DFT results

## Ta4Pt (space group #87)
HSE06 results
calculated energy gap: 0.00 eV

## Ca2YAgSe4 (space group P2/m)
B1WC results
calculated energy gap: 1.60 eV